amorphous InGaZnO<sub>4</sub> generated with a cooling rate of 3 K/ps, In atom (with a share of the trapped electrons; neighbours O at 2.09, 2.22, 2.32 and 2.33 Å; nearest metal Zn at 2.49 Å; 3.37 Å from the defect) at interstitial H (charge -1; as a hydroxyl; nearest metals Ga at 2.3 Å, Zn at 2.5 Å, Zn at 2.6 Å, In at 3.0 Å and Zn at 3.1 Å) by LAK ΔSCF on r2SCAN geometries (remark: not checked against measurements; a learned potential made the glass; it may ionize in a larger cell; metals trap two of the electrons, and in HSE06 such forms are almost never as stable as charge +1; without the cell's charged background, about 0.2 eV higher per unit of positive charge) → core-level In 3d binding-energy shift (relative to its element's mean in the defect-free film) -0.59 eV